1. thermal ALD of HfSi on Si-terminated HfSi(210) (axes b < c < a) from Hf(N(CH3)2)3Cp, then SiH4, then H2, doses: 10 Pa for 2 s then 100 Pa for 10 s then 100 Pa for 10 s, with 5 s purges: a mean-field microkinetic model on r2SCAN+rVV10//rev-vdW-DF2 (worse than guessing on published processes) (remark: this model missed its lab check; the model has no sink for the precursor's carbon, so any that stays limits growth; no growth of HfSi, with solid SiC favoured; that may be false, as this functional puts deposition too far uphill) net Hf atom uptake per ALD cycle at 100 °C 0.00 atoms/nm², net Si atom uptake per ALD cycle at 100 °C 0.00 atoms/nm², net Hf atom uptake per ALD cycle at 200 °C 0.00 atoms/nm², net Si atom uptake per ALD cycle at 200 °C 0.00 atoms/nm²